Simulation summary

We ran HSE on the carbon interstitial (C_i) in the vicinity of the SiO2–4H-SiC(1-100) interface (3.9 Å into the 4H-SiC from interface 1, bonded to 1 C + 2 Si at charge +2, bonded to 1 C + 3 Si at charge -2) (remark: one site in one model; this method missed its lab check) and found that its isotropic C-13 hyperfine parameter of the atom with the largest spin population, charge +1 is 21.8 MHz.